Formula; Functional; log10 hole carrier concentration (cm-3); Acceptor level measured from the valence-band edge [eV]; Supersaturation Δμ [eV]
4H-SiC, doped with 10^18.4 cm⁻³ Al, grown at 1600 °C with anion share 1; r²SCAN; 17.75; 0.160; -1.16